Calculated properties

Calculations on the band of the bend of GeH bonded to B, Ge and two Si (2 modes per cell) at the reacting site after the step BH3(g) → BH2* + H* (at the two atoms of one dimer (bare Ge and bare Ge)) on clean Si(001)-2×1 (2.4 nm² cell) with PBEsol (remark: the product may have lower forms) yield a harmonic vibrational frequency (intensity-weighted average) of 518 cm⁻¹.